Calculated properties

Formula; Space group; Case; Functional; Remark; Vacuum work function [eV]; experiment
WReMoS3Se3; -; 2D form; DFT-LDA; doubtful; 4.4; -
cubic NiSi2 (nickel disilicide); #225; (1 1 1) surface plane, 9.3 Å film; GGA-PBEsol; -; 4.5; NiSi2 (Fm-3m): work function = 5.03 eV